Calculated properties

At the PBEsol ΔSCF on r2SCAN geometries level, an O atom (bonded to 2 Hf at 2.08 to 2.10 Å and 2 Mo at 2.15 to 2.23 Å; 2.9 Å from the defect's centre; 1.8 Å into the monoclinic HfO2(010) from the electrode's outer plane) at N on O's site (1.4 Å outside the electrode's outer plane) in a stack of monoclinic HfO2(010) between Mo(110) electrodes (remark: atoms' shifts narrowly missed their lab check; one small model of the interface) shows an O 1s chemical shift relative to the same atom in the absence of the defect of 0.11 eV, an initial-state component of the O 1s CLS vs. the same atom in the defect-free cell of 0.11 eV and a final-state contribution to the O 1s core-level shift relative to the same atom without the defect of 0.00 eV.
According to HSE06 ΔSCF on r2SCAN+rVV10 geometries, an O atom (bonded to H and C, and to Mg of the surface; donating an H bond to O) of intact adsorbed hexafluoroacetylacetone (enol) on clean MgO(100) (surface coverage 0.71 nm⁻²) (remark: not checked against measurements; at best metastable, as a reacted form is lower; a bond of the surface opens) has a ΔE_B(O 1s) relative to O bonded to H and C in the free Hhfac molecule of -3.55 eV.